First-principles data

Q: What does r2SCAN+rVV10 give for C13H20Br2O5 (space group P1)?
A: The electrons per atom (filled shells, Br 4p) is 5.1 and the band centre from the valence band top (filled shells, Br 4p) is -1.75 eV.

Q: What does r²SCAN give for NiIrCuGa (space group Pmmm)?
A: The electrons per atom (filled shells, Ni 3d) is 8.9, the band centre from the Fermi level (filled shells, Ni 3d) is -1.45 eV, the electrons per atom (filled shells, Ir 5d) is 8.2, the band centre from the Fermi level (filled shells, Ir 5d) is -2.88 eV, the electrons per atom (filled shells, Cu 3d) is 9.7 and the band centre from the Fermi level (filled shells, Cu 3d) is -3.02 eV.

Q: What does r²SCAN give for Zr3PdZn3 (space group Imm2)?
A: The plasma frequency is 2.76 eV, the rms Fermi velocity is 2.68 ×10⁵ m/s, the resistivity times mean free path is 18.9 ×10⁻¹⁶ Ω m², the lowest plasma frequency is 1.77 eV, the highest plasma frequency is 3.18 eV and the resistivity times mean free path along best axis is 14.6 ×10⁻¹⁶ Ω m².

Task: estimate the r2SCAN+rVV10 result for ScK$_3$Sb$_2$Se$_6$ (space group C2/m).
Answer: nearest neighbours (Sc–Se) 2.75 Å, nearest neighbours (Sb–Se) 2.88 Å and nearest neighbours (K–Se) 3.23 Å

Task: estimate the r2SCAN+U result for Sn$_3$Mn$_2$O$_8$ (space group C2/m).
Answer: distance to the next valence band of its spin 0.70 eV

Q: What does HSE06 give for Cs3La2TbSe6 (space group C2/m) (remark: 4f levels left out)?
A: The calculated band gap is 2.8 eV.

Q: What does r2SCAN+rVV10 give for Li$_3$Rb$_2$Br$_5$ (space group C2/m)?
A: The calculated least direct gap is 5.16 eV.

Q: What does r2SCAN+rVV10 shifted to the HSE06 gap give for GdSeAt (space group Pmmn)?
A: The refractive index at 589 nm (along a) is 2.59, the refractive index at 589 nm (along b) is 2.52 and the refractive index at 589 nm (along c) is 2.44.

Task: estimate the r2SCAN+rVV10 result for C$_{12}$H$_{13}$NO$_3$ (space group P2$_1$).
Answer: mean Bader basin volume (C) 9.1 Å³, mean Bader basin volume (H) 6.0 Å³, mean Bader basin volume (O) 17.1 Å³ and mean Bader basin volume (N) 13.5 Å³

Task: estimate the r2SCAN+rVV10 result for Rb2AuI6 (space group P-1).
Answer: nearest neighbours (Au–I) 2.65 Å, nearest neighbours (I–I) 3.03 Å and nearest neighbours (Rb–I) 3.63 Å

Task: estimate the r²SCAN result for CaPd2Zn4 (space group P42/mnm).
Answer: wavelength (dip in reflectance) 430 nm and reflectance (dip in reflectance) 44 %

Task: estimate the r2SCAN+U result for Ca3FeAlZr2SiO12 (space group I-42d).
Answer: electrons per atom (filled shells, Fe 3d) 5.7, band centre from the valence band top (filled shells, Fe 3d) -4.93 eV, electrons per atom (filled shells, Al 3p) 0.7, band centre from the valence band top (filled shells, Al 3p) -3.24 eV, electrons per atom (filled shells, Zr 4d) 1.8 and band centre from the valence band top (filled shells, Zr 4d) -3.28 eV

Task: estimate the HSE06 result for TiZrCa$_2$N$_4$ (space group P2/m).
Answer: calculated band gap 1.1 eV

Task: estimate the r²SCAN result for Au$_2$Mg$_3$Ba (space group P6/mmm).
Answer: mean Bader charge (Ba) 1.20 e, mean Bader charge (Mg) 1.25 e and mean Bader charge (Au) -2.48 e

Task: estimate the r²SCAN result for W$_5$V$_4$Ta (space group P4/mmm).
Answer: volume 15 Å³/atom

Q: What does r²SCAN give for TaNbW2B4 (space group Pmm2)?
A: The interband ε2 (3 eV) is 15 and the interband ε2 (5 eV) is 15.

Task: estimate the r²SCAN result for AlPt$_2$O$_6$ (space group Pnnm).
Answer: states at Fermi level with spin-orbit coupling 0.45 per eV per atom and cohesive energy with spin-orbit coupling 4.74 eV/atom

Q: What does r²SCAN give for Sr3Pd4Si2 (space group C2/m)?
A: The width of hyperbolic range is 0.00 eV and the mean interband ε2 from 800 to 2500 nm is 25.

Task: estimate the r²SCAN result for U$_2$PdKS$_4$ (space group Cmcm).
Answer: magnetisation 0.31 T and spin polarisation at Fermi level 100 %

Task: estimate the r²SCAN result for Ni$_7$Si$_8$ (space group P2/m).
Answer: resistivity times mean free path along worst axis 43.7 ×10⁻¹⁶ Ω m²

Task: estimate the r²SCAN result for In$_2$YLa$_6$ (space group C2/m).
Answer: electrons per atom (filled shells, In 5s) 1.2, band centre from the Fermi level (filled shells, In 5s) -5.26 eV, electrons per atom (filled shells, In 5p) 2.2 and band centre from the Fermi level (filled shells, In 5p) -1.32 eV

Task: estimate the r²SCAN result for AlPd$_8$Ta$_2$ (space group Immm).
Answer: reflectance (450 nm) 57 %, reflectance (550 nm) 56 %, reflectance (633 nm) 56 % and reflectance (650 nm) 55 %

Task: estimate the r²SCAN result for Ti5Fe4In (space group P4/mmm).
Answer: log moment slope with log volume 3.16 and hydrostatic bulk modulus 103 GPa

Task: estimate the r2SCAN shifted to the HSE06 gap result for GaAl3N4 (space group Pmn21).
Answer: refractive index at 589 nm (along a) 2.08, refractive index at 589 nm (along b) 2.08 and refractive index at 589 nm (along c) 2.11

Q: What does r2SCAN+rVV10 give for C6H4N2O2S (space group P21/c)?
A: The formation energy is -0.1 eV/atom.

Q: What does r²SCAN give for BiCa$_5$ (space group Cmmm)?
A: The field gradient Vzz (Bi) is -17.8 ×10²¹ V/m², the field gradient's asymmetry (Bi) is 0.27, the quadrupole coupling size (Bi) is 182 MHz and the highest NQR line (Bi) is 30.1 MHz.

Q: What does r2SCAN+rVV10 give for InBiCl$_6$ (space group C2)?
A: The field gradient Vzz (Bi) is 5.84 ×10²¹ V/m², the field gradient's asymmetry (Bi) is 0.38, the quadrupole coupling size (Bi) is 59.6 MHz, the highest NQR line (Bi) is 9.82 MHz, the field gradient Vzz (In) is -0.87 ×10²¹ V/m² and the field gradient's asymmetry (In) is 0.60.

Task: estimate the r²SCAN result for Ti3TaMn2 (space group P4/mmm).
Answer: mean interband ε2 from 800 to 2500 nm 39

Q: What does r²SCAN give for ZnAgZr$_4$ (space group P4/mmm)?
A: The formation energy is -0.2 eV/atom.

Task: estimate the r²SCAN result for ZrRhGe2 (space group Pbam).
Answer: states at the Fermi level per eV per atom of its element (Zr 4d) 0.95, states at the Fermi level per eV per atom of its element (Rh 4d) 0.73, states at the Fermi level per eV per atom of its element (Ge 4s) 0.049 and states at the Fermi level per eV per atom of its element (Ge 4p) 0.26

Q: What does r2SCAN+rVV10 give for C$_{30}$H$_{26}$I$_2$N$_6$Pd (space group P$\bar{1}$)?
A: The electrons per atom (filled shells, C 2p) is 2.8, the band centre from the valence band top (filled shells, C 2p) is -5.08 eV, the electrons per atom (filled shells, I 5p) is 5.4 and the band centre from the valence band top (filled shells, I 5p) is -1.02 eV.

Q: What does r2SCAN+rVV10 shifted to the HSE06 gap give for TiCs$_2$Se$_3$ (space group Cmcm)?
A: The calculated onset above band gap is 0.00 eV, the onset of direct absorption at 10 per μm is 1.82 eV and the efficiency of an ideal solar cell 0.5 μm thick by direct absorption is 27.8 %.